Task: estimate the r2SCAN+rVV10 result for MgCu2-type ZrW2(111) on orthorhombic Ag2SeO4(001).
Answer: shortest distance across 1.91 Å and interface dipole -1.84 eV

Task: estimate the r2SCAN+rVV10 result for P63/mmc Ru(10-10) on P63/mmc InGaO3(0001).
Answer: shortest distance across 1.94 Å and interface dipole 0.07 eV

Q: What does r2SCAN+rVV10 give for hexagonal PtSn(10-10) on cubic CaO(100)?
A: The shortest distance across is 2.22 Å and the interface dipole is 2.37 eV.

Task: estimate the r2SCAN+rVV10 result for Pnnm NiSb2(110) on Pbam PbZrO3(100).
Answer: shortest distance across 1.93 Å and interface dipole 0.66 eV

Q: What does r2SCAN+rVV10 give for hexagonal NbN(10-10) on ReO3-type UO3(100)?
A: The shortest distance across is 1.84 Å and the interface dipole is 0.25 eV.

Task: estimate the r2SCAN+rVV10 result for tetragonal NbPd3(101) on monoclinic NiWO4(120).
Answer: shortest distance across 1.88 Å and interface dipole -1.52 eV

Task: estimate the r2SCAN+rVV10 result for skutterudite IrSb3(110) on cubic Mg2Si(110).
Answer: shortest distance across 2.36 Å

Task: estimate the r2SCAN+rVV10 result for body-centered cubic Nb(100) on B1 MgO(100).
Answer: shortest distance across 2.44 Å and interface dipole 1.96 eV

Task: estimate the r2SCAN+rVV10 result for tetragonal TiAl(001) on cubic CrN(100).
Answer: shortest distance across 2.03 Å and interface dipole 1.06 eV

Task: estimate the r2SCAN+rVV10 result for 413 MAX phase AlTi4N3(0001) on monoclinic LaNbO4(22-1).
Answer: shortest distance across 1.98 Å and interface dipole 1.31 eV

Task: estimate the r2SCAN+rVV10 result for P63/mmc C(0001) on I4/mmm Bi2O2Se(112).
Answer: shortest distance across 3.29 Å and interface dipole -0.37 eV

Q: What does r2SCAN+rVV10 give for cubic ZrIr3(110) on cubic La2O3(110)?
A: The shortest distance across is 2.07 Å and the interface dipole is 2.43 eV.